Computed values

compound  functional  remark  reaction energy from total electronic energies [eV]  Gibbs free energy of reaction at 200 °C and 1 bar partial pressure of each gas [eV]  Gibbs free energy of reaction at 300 °C and 1 bar partial pressure of each gas [eV]  Gibbs free energy of reaction at 400 °C and 1 bar partial pressure of each gas [eV]
the reaction 19 Mo(s) + MoH2Cp2(g) → 10 Mo2C(s) + 6 H2(g)  optB88-vdW//rev-vdW-DF2  this method missed its lab check, putting depositions too far uphill  -6.64  -10.70  -11.27  -11.86